Within DFT (r2SCAN), rhombohedral NaSr₂NI₂ in R3̄m is found to have an atomic volume of 29 Å³/atom. Within HSE06+D3, trigonal Cu₂ZrF₆ in P3̄1m is found to have an atomic volume of 13 Å³/atom. Within r2SCAN+rVV10, cubic CaY₂Se₄ in Fd3̄m is found to have an atomic volume of 30 Å³/atom. Within DFT (r2SCAN), monoclinic NaAu₃Se₂ in C2/m is found to have an atomic volume of 25 Å³/atom. Within DFT (r2SCAN), orthorhombic Ba₂Mn₂As₃F in Imm2 is found to have an atomic volume of 24 Å³/atom. rhombohedral CaSiF₆ in R3̄m was studied in hybrid DFT (HSE06), where its atomic volume equals 11 Å³/atom. HfTaO3N in P21 was studied in hybrid DFT (HSE06), where its atomic volume equals 11 Å³/atom. Within DFT (r2SCAN), CsTaTe3 in P63mc is found to have an atomic volume of 37 Å³/atom.